Q: What does GGA-PBE give for AlGa2InP4 in Aem2?
A: The mean distance from In to its 4 nearest neighbours is 2.553 Å.

Task: estimate the DFT-LDA result for a (11-20)-oriented Al3Ir surface in R-3m (d_slab = 8.6 Å) (remark: doubtful: it includes the strain energy of another functional's geometry).
Answer: surface energy 1.7 J/m2